{"compound": "molybdenum", "space_group": "Im-3m", "system": "Si_Mo + H_i defect complex, supercell of 108 sites, pair distance 1.83 Å, 2 shared host neighbours, H with 3 neighbouring Mo", "method": "r²SCAN", "shortest H-Mo interatomic distance [Å]": 1.86}